Relaxed structures from a DFT study of these cases:
- interstitial Ar in TaN (P-62m)
- a neutral N vacancy in TaN (P-62m)
- Ar trapped at a vacancy of N in TaN (P-62m)
- a neutral Ta vacancy in TaN (P-62m); the lowest of the inequivalent Ta sites
- Ar trapped at a vacancy of Ta in TaN (P-62m); the lowest of the inequivalent Ta sites
- Ar migration by the interstitial mechanism in TaN (P-62m); on the way Ar takes a site of N and pushes that atom out

They can include metastable forms, forms that only their symmetry keeps from distorting, and reference structures, such as a clean host or a free molecule. Many lattices were held, and may come from another functional. Learned potentials proposed many of the starting structures, and made any amorphous part.

A supercell (1 Ar, 48 N and 48 Ta atoms), relaxed in r2SCAN:
97
Lattice="5.2104 -9.0247 0 -5.2104 -9.0247 0 0 0 -11.6517" pbc="T T T"
N -0.993 -7.306 -11.638
Ta 0.021 -15.05 -10.197
Ta -0.009 -12.022 -10.197
Ta -2.628 -10.6 -10.197
Ta 2.602 -10.516 -10.197
Ta -2.647 -7.81 -10.197
Ta 2.678 -7.537 -10.197
Ta 0.267 -6.13 -10.197
Ar -2.008 -5.549 -10.197
Ta -0.004 -3.03 -10.197
N -0.993 -7.306 -8.756
N -0.994 -16.284 -8.731
Ta -2.575 -13.535 -8.725
N -0.539 -13.53 -8.736
N 1.527 -11.669 -8.707
N -1.04 -10.805 -8.732
N 4.173 -10.808 -8.735
N -3.185 -9.086 -8.695
Ta 0.017 -9.051 -8.726
N 2.064 -9.014 -8.731
N 1.649 -6.294 -8.699
N 1.573 -2.768 -8.73
Ta -0.014 -0.023 -8.725
N 1.542 -15.294 -8.645
N -0.551 -4.469 -8.644
Ta 2.516 -13.38 -8.461
Ta -0.007 -15.04 -7.264
Ta -0.027 -12.006 -7.264
Ta -2.617 -10.549 -7.268
Ta 2.598 -10.491 -7.264
Ta -2.603 -7.528 -7.272
Ta 2.628 -7.517 -7.268
Ta 0.009 -6.023 -7.274
Ta 0.001 -2.999 -7.264
N -1.016 -16.278 -5.816
Ta -2.601 -13.535 -5.822
N -0.558 -13.529 -5.82
Ta 2.594 -13.514 -5.784
N 1.562 -11.73 -5.8
N -1.037 -10.785 -5.818
N 4.182 -10.79 -5.82
N -3.169 -9.026 -5.824
Ta 0.002 -9.021 -5.823
N 2.047 -9.006 -5.817
N -1.021 -7.256 -5.829
N -3.624 -6.281 -5.815
N 1.587 -6.278 -5.824
N -0.561 -4.515 -5.815
N 1.579 -2.747 -5.816
Ta 0.001 0 -5.822
Ta 0 -15.037 -4.371
Ta -0.014 -12.014 -4.371
Ta -2.615 -10.528 -4.371
Ta 2.597 -10.511 -4.371
Ta -2.604 -7.524 -4.371
Ta 2.607 -7.508 -4.371
Ta 0.004 -6.022 -4.371
Ta -0.006 -3.004 -4.371
Ta 2.594 -13.513 -2.958
N -1.016 -16.278 -2.927
Ta -2.601 -13.535 -2.921
N -0.558 -13.529 -2.922
N 1.562 -11.73 -2.942
N -1.037 -10.785 -2.925
N 4.182 -10.79 -2.923
N -3.169 -9.026 -2.918
Ta 0.002 -9.021 -2.92
N 2.047 -9.006 -2.925
N -1.021 -7.256 -2.914
N -3.624 -6.281 -2.927
N 1.587 -6.278 -2.918
N -0.561 -4.515 -2.927
N 1.578 -2.747 -2.926
Ta 0.001 0 -2.921
Ta -0.007 -15.04 -1.478
Ta -0.027 -12.006 -1.478
Ta -2.617 -10.549 -1.474
Ta 2.598 -10.492 -1.478
Ta -2.603 -7.528 -1.47
Ta 2.628 -7.517 -1.474
Ta 0.009 -6.023 -1.469
Ta 0.001 -2.999 -1.479
Ta 2.516 -13.381 -0.281
N 1.542 -15.295 -0.097
N -0.552 -4.469 -0.098
N -0.994 -16.284 -0.011
Ta -2.575 -13.535 -0.018
N -0.539 -13.53 -0.006
N 1.527 -11.669 -0.035
N -1.04 -10.805 -0.01
N 4.173 -10.808 -0.007
N -3.186 -9.087 -0.048
Ta 0.017 -9.051 -0.017
N 2.064 -9.014 -0.011
N 1.649 -6.295 -0.044
N 1.573 -2.768 -0.012
Ta -0.014 -0.023 -0.017

A supercell (1 Ar, 47 N and 48 Ta atoms), relaxed in r2SCAN:
96
Lattice="5.2104 -9.0247 0 -5.2104 -9.0247 0 0 0 -11.6517" pbc="T T T"
Ta 0.035 -15.075 -10.184
Ta 0.011 -12.039 -10.193
Ta 2.581 -10.53 -10.191
Ta 2.617 -7.569 -10.184
Ta -2.594 -7.501 -10.19
Ta -0.002 -6.032 -10.191
Ta -2.503 -10.377 -10.098
Ta -0.18 -3.023 -10.1
N 1.58 -2.739 -8.774
N -0.558 -13.546 -8.74
Ta 2.599 -13.544 -8.726
N 1.577 -11.773 -8.732
N -0.995 -10.797 -8.705
N 4.154 -10.788 -8.691
N -3.157 -8.992 -8.688
Ta 0.011 -9.022 -8.725
N 2.045 -9.034 -8.724
N -1.016 -7.254 -8.733
N 4.198 -7.272 -8.734
N -3.621 -6.287 -8.725
N 1.588 -6.29 -8.741
N -0.572 -4.539 -8.705
Ta 2.611 -4.521 -8.741
Ta 0.007 -0.012 -8.73
Ta 0 -15.049 -7.281
Ta 0.003 -12.046 -7.276
Ta -2.604 -10.54 -7.27
Ta 2.593 -10.532 -7.271
Ta -2.598 -7.51 -7.271
Ta 2.609 -7.524 -7.281
Ta 0.009 -6.028 -7.275
Ta 0.007 -3.014 -7.271
N 1.581 -15.308 -5.827
N -0.562 -13.546 -5.827
N 1.58 -11.775 -5.827
N -1.019 -10.801 -5.827
N -3.163 -9.028 -5.827
Ta 0.005 -9.025 -5.827
N 2.046 -9.024 -5.827
N -1.015 -7.256 -5.827
N 4.191 -7.262 -5.827
N 1.591 -6.287 -5.827
Ta -2.605 -4.516 -5.827
N -0.556 -4.519 -5.827
Ta 2.608 -4.517 -5.827
N 1.585 -2.749 -5.827
N -1.022 -1.774 -5.827
Ta 0.003 -0.005 -5.827
Ta 0 -15.049 -4.373
Ta 0.003 -12.046 -4.379
Ta -2.604 -10.54 -4.384
Ta 2.592 -10.532 -4.383
Ta -2.598 -7.51 -4.383
Ta 2.609 -7.524 -4.373
Ta 0.009 -6.028 -4.379
Ta 0.007 -3.014 -4.384
N 4.154 -10.788 -2.963
N -3.157 -8.992 -2.966
N -0.558 -13.546 -2.914
Ta 2.599 -13.544 -2.929
N 1.576 -11.773 -2.922
N -0.995 -10.797 -2.949
Ta 0.011 -9.022 -2.929
N 2.045 -9.034 -2.93
N -1.015 -7.254 -2.921
N 4.198 -7.272 -2.92
N -3.621 -6.287 -2.929
N 1.588 -6.29 -2.913
N -0.572 -4.539 -2.949
Ta 2.611 -4.521 -2.913
N 1.58 -2.739 -2.88
Ta 0.006 -0.012 -2.925
Ta -2.503 -10.377 -1.557
Ta -0.18 -3.023 -1.554
Ta 0.034 -15.075 -1.47
Ta 0.011 -12.039 -1.461
Ta 2.581 -10.53 -1.464
Ta 2.617 -7.569 -1.47
Ta -2.594 -7.501 -1.464
Ta -0.002 -6.032 -1.463
N -0.443 -13.586 -0.001
Ar -3.516 -11.939 -0.002
N 1.584 -11.782 -0.001
N -1.025 -10.789 -0.001
N 2.053 -9.056 -0.001
N -3.144 -9.027 -0.001
Ta 0.014 -9.031 -0.001
N -1.012 -7.264 -0.001
N 4.191 -7.262 -0.001
N 1.564 -6.412 -0.001
N -3.606 -6.304 -0.001
Ta 2.805 -4.865 0
Ta -2.605 -4.527 -0.001
N -0.561 -4.509 -0.001
N -1.032 -1.795 -0.001
Ta 0.006 -0.012 -0.001

A supercell (1 Ar, 48 N and 47 Ta atoms), relaxed in r2SCAN:
96
Lattice="5.2104 -9.0247 0 -5.2104 -9.0247 0 0 0 -11.6517" pbc="T T T"
Ta 0.008 -9.025 -11.65
N -0.564 -13.485 -11.643
N 1.54 -11.797 -11.646
N -0.971 -10.821 -11.647
N -2.862 -9.026 -11.65
N -0.971 -7.23 -11.647
N 1.539 -6.254 -11.646
N -0.564 -4.566 -11.643
Ta -0.018 -15.02 -10.204
Ta 0.001 -12.035 -10.18
Ta 2.595 -10.556 -10.206
Ta -2.576 -10.528 -10.205
Ta -2.576 -7.523 -10.205
Ta 2.595 -7.495 -10.206
Ta 0.001 -6.016 -10.18
Ta -0.018 -3.031 -10.204
N -3.172 -9.025 -8.753
N 4.192 -7.261 -8.753
N -1.019 -1.765 -8.753
N -0.566 -13.533 -8.724
N 1.582 -11.775 -8.726
N -1.016 -10.794 -8.726
Ta -5.209 -9.025 -8.704
Ta 0.014 -9.025 -8.727
N 2.046 -9.025 -8.726
N -1.016 -7.257 -8.726
N -3.629 -6.285 -8.724
N 1.581 -6.276 -8.726
Ta -2.61 -4.524 -8.729
N -0.566 -4.518 -8.724
Ta 2.6 -4.503 -8.729
N 1.581 -2.741 -8.724
Ta -0.006 -15.044 -7.288
Ta -0.001 -12.03 -7.276
Ta -2.605 -10.529 -7.287
Ta 2.604 -10.536 -7.287
Ta -2.605 -7.522 -7.287
Ta 2.604 -7.515 -7.287
Ta -0.001 -6.021 -7.276
Ta -0.006 -3.007 -7.288
N 1.58 -15.309 -5.822
Ta -2.605 -13.533 -5.823
N -0.564 -13.538 -5.822
N 1.586 -11.771 -5.821
N -1.024 -10.792 -5.822
N 4.183 -10.801 -5.829
N -3.161 -9.025 -5.83
Ta 0.007 -9.025 -5.822
N 2.047 -9.025 -5.822
N -1.023 -7.259 -5.822
N 4.183 -7.25 -5.829
N 1.586 -6.279 -5.821
Ta -2.605 -4.518 -5.823
N -0.564 -4.513 -5.822
N 1.58 -2.741 -5.822
Ta 0.001 -0.001 -5.842
Ta -0.003 -15.046 -4.356
Ta 0.001 -12.031 -4.371
Ta -2.607 -10.527 -4.355
Ta 2.606 -10.53 -4.356
Ta -2.607 -7.524 -4.355
Ta 2.606 -7.521 -4.356
Ta 0.001 -6.02 -4.371
Ta -0.003 -3.004 -4.356
Ta 5.208 -9.025 -3.029
N -0.57 -13.53 -2.928
N 1.581 -11.781 -2.925
N -1.009 -10.794 -2.921
N -3.175 -9.025 -2.871
Ta 0.017 -9.025 -2.917
N 2.054 -9.025 -2.904
N -1.01 -7.257 -2.921
N 4.192 -7.262 -2.871
N -3.634 -6.297 -2.903
N 1.581 -6.27 -2.925
Ta -2.614 -4.53 -2.913
N -0.57 -4.52 -2.928
Ta 2.597 -4.496 -2.913
N 1.576 -2.729 -2.903
N -1.018 -1.764 -2.871
Ta 0.002 -12.04 -1.461
Ta 0.002 -6.011 -1.461
Ta -0.028 -14.974 -1.436
Ta 2.563 -10.583 -1.438
Ta -2.531 -10.54 -1.436
Ta -2.531 -7.511 -1.436
Ta 2.562 -7.468 -1.438
Ta -0.028 -3.077 -1.436
Ar -5.201 -9.025 -0.482
Ta -2.608 -13.531 0.001
N -3.64 -11.742 -0.007
N 2.07 -9.025 -0.008
N 4.043 -7.002 -0.001
N -3.64 -6.309 -0.007
Ta -2.608 -4.521 0
N -1.167 -2.024 -0.002
